Computed values

1. ordered HfS0.25Se1.5Te0.25 in #156: PBE+D3(BJ) a-axis lattice constant 3.709 Å, cell parameter along the c axis 24.52 Å, calculated density 7.660 g/cc, ⟨dNN⟩ 2.660 Å